Computed values

| Crystal | Space group | System | Theory | Remark | Result |
|---|---|---|---|---|---|
| R-3m PtCoO2(11-20) on P41212 Ti5Si4(001) | - | - | r²SCAN+rVV10 | - | separation work 4.06 J/m²; shortest interatomic distance across the interface 1.79 Å; contact potential across the interface 1.32 eV |
| V<sub>3</sub>SiC | #63 | - | DFT-r2SCAN | - | ΔH<sub>f</sub> -0.6 eV per atom |
| film of YH<sub>2</sub>(110) (Fm-3m) on Ba<sub>2</sub>ZrO<sub>4</sub>(110) (I4/mmm) | - | - | r²SCAN+rVV10 | this method failed a lab check: work of separation | separation work 1.29 J/m² |
| P21/m HfSe3(001) on Cmcm Ta3N5(001) | - | - | r²SCAN+rVV10 with HSE06 band edges | - | barrier height for holes going from HfSe<sub>3</sub> to Ta<sub>3</sub>N<sub>5</sub> -0.845 eV; barrier height for electrons going from Ta<sub>3</sub>N<sub>5</sub> to HfSe<sub>3</sub> -2.25 eV |
| AlGaN<sub>2</sub>(100) (Pmc2<sub>1</sub>) [wurtzite (11-20)] grown on SrH<sub>2</sub>(100) (Pnma) | - | - | r²SCAN+rVV10 with HSE06 band edges | - | barrier height for holes going from AlGaN<sub>2</sub> to SrH<sub>2</sub> 0.705 eV; barrier height for electrons going from SrH<sub>2</sub> to AlGaN<sub>2</sub> 0.883 eV |
| amorphous InPO4 on GaN | - | - | r²SCAN with hybrid band edges | a learned potential made the glass; this method failed a lab check: barrier for electrons | conduction band offset (CBO, InPO<sub>4</sub> relative to GaN) 0.870 eV |
| Cu<sub>2</sub>CdGeTe<sub>4</sub> | #121 | - | r²SCAN+rVV10 | - | modulus of rigidity 23 GPa; tensile modulus 59 GPa |
| ordered Sn<sub>0.125</sub>Ge<sub>0.875</sub> | #215 | - | DFT-r2SCAN | - | modulus of rigidity 48 GPa; tensile modulus 115 GPa |
| film of RbTmS<sub>2</sub>(10-14) (R-3m) on BaSnO<sub>3</sub>(110) (Pm-3m) | - | - | r²SCAN+rVV10 | - | separation work 0.853 J/m²; shortest interatomic distance across the interface 2.19 Å; interface dipole -0.101 eV |
| film of LaOCl(001) (P4/nmm) on Si(110) (Fd-3m), lattice match 2 | - | - | r²SCAN+rVV10 | - | separation work 0.359 J/m²; shortest interatomic distance across the interface 2.27 Å; interface dipole -1.14 eV |
| CoCr<sub>2</sub>O<sub>4</sub>(100) (Fd-3m) grown on Al<sub>2</sub>O<sub>3</sub>(100) (C2/m) | - | - | r²SCAN+rVV10 with HSE06 band edges | - | barrier height for holes going from CoCr<sub>2</sub>O<sub>4</sub> to Al<sub>2</sub>O<sub>3</sub> 0.969 eV; barrier height for electrons going from Al<sub>2</sub>O<sub>3</sub> to CoCr<sub>2</sub>O<sub>4</sub> -1.82 eV |
| film of Nb<sub>2</sub>GaC(0001) (P6<sub>3</sub>/mmc) on TiSb<sub>2</sub>(112) (I4/mcm) | - | - | r²SCAN+rVV10 | - | separation work 3.48 J/m²; shortest interatomic distance across the interface 2.77 Å; contact potential across the interface 0.218 eV |
| GaSb/Hg<sub>x</sub>Mg<sub>1−x</sub>Se (x = 0.4375) heterojunction, (110) orientation, at the in-plane lattice constant of ZnTe | - | - | HSE06 + spin-orbit coupling | - | barrier height for holes going from GaSb to Hg<sub>0.4375</sub>Mg<sub>0.5625</sub>Se 1.56 eV; calculated band gap E<sub>g</sub> of GaSb 0.618 eV; calculated band gap E<sub>g</sub> of Hg<sub>0.4375</sub>Mg<sub>0.5625</sub>Se 1.51 eV |
| F-43m InSb(100) on P21/c HfO2(11-1) | - | - | r²SCAN+rVV10 with HSE06 band edges | - | barrier height for holes going from InSb to HfO<sub>2</sub> 4.05 eV; barrier height for electrons going from HfO<sub>2</sub> to InSb -1.53 eV |
| BN(0001) (P6<sub>3</sub>/mmc) grown on ZnSe(110) (F-43m) | - | - | r²SCAN+rVV10 with HSE06 band edges | - | barrier height for holes going from BN to ZnSe -0.870 eV; barrier height for electrons going from ZnSe to BN 2.31 eV |
| V(110)–single-layer SnS<sub>2</sub> interface | - | - | r²SCAN+rVV10 | the sheet didn't stay whole | unrelaxed work of separation W<sub>sep</sub> 8.55 J/m²; interfacial spacing 1.68 Å; WF of the contact 5.00 eV; VL shift on addition of the two-dimensional layer 1.13 eV |
| TiN(001) on a Si-terminated La<sub>2</sub>SiO<sub>5</sub>(010) substrate | - | - | r²SCAN+rVV10 | - | interfacial separation 1.95 Å |
| LiMg<sub>2</sub>Ga | #225 | - | DFT-r2SCAN | - | exothermicity of the reaction with Mg(s) 0.00 eV per Mg atom; relative mass increase Δm/m<sub>0</sub> for the first Mg uptake step 0.0 % |
| Ir3Ti on amorphous Al2O3 | - | - | DFT-r2SCAN | a learned potential made the glass | workfunction of the detached gate metal 4.30 eV; unrelaxed work of separation 1.94 J/m² |
| MgGa2GeO6 | P21/c | carriers: electrons | DFT-HSE06 | - | smallest vertical energy difference, up to 5 eV, between the electron band and the next band near the conduction band edge in HSE06 2.25 eV |
| film of TiTe<sub>2</sub>(0001) (P-3m1) on YPtSb(110) (F-43m) | - | - | r²SCAN+rVV10 | - | shortest interatomic distance across the interface 2.71 Å; interface dipole 1.21 eV |
| zircon-type scandium phosphate | #141 | - | G₀W₀@r²SCAN | - | calculated E<sub>g</sub>^dir (G0W0+SOC) 8.28 eV; calculated G₀W₀+SOC gap difference E<sub>g</sub>(direct) − E<sub>g</sub>(fundamental) 0.27 eV |
| MgB<sub>2</sub>(10-11) (P6/mmm)/Zn<sub>2</sub>SnO<sub>4</sub>(100) (Imma) [spinel (110)] | - | - | r²SCAN+rVV10 with HSE06 band edges | this method failed a lab check: a barrier's change between two metals on one substrate | barrier height Φ<sub>Bn</sub> -0.112 eV; barrier height Φ<sub>Bp</sub> 2.93 eV |
| Zr<sub>6</sub>ZnTl | #200 | - | DFT-r2SCAN | - | bulk modulus K 102 GPa |